Formula; Symmetry; System; Method; Result
Ti3MoAl2; P-3m1; -; PBEsol+DMFT; "maximum long-time d-shell magnetic moment in the paramagnetic phase 0.120 Bohr magnetons; largest instantaneous d-shell moment m_inst 1.681 Bohr magnetons; effective mass enhancement 1.177"
Nb5Ru3(110) surface; #123; thickness t = 6.7 Å; r2SCAN+SOC; E_vac − E_F 4.33 eV
PdAuAg4; C2/m; -; PET-OMat-S (machine-learned potential); lowest optical phonon frequency at Γ (imaginary shown as negative) 80.46 cm^-1
Y2Sc2Ag3Hg5; P1; -; PET-OMat-S (machine-learned potential); "Voigt–Reuss–Hill shear modulus 16.85 GPa; VRH Young's modulus 46.67 GPa; max. Γ phonon freq. (computed cell) 175.2 cm^-1; Poisson's ratio (Voigt–Reuss–Hill average) 0.385; polycrystalline P-wave velocity 3.007 km s⁻¹; shear sound speed (polycrystalline) 1.302 km s⁻¹"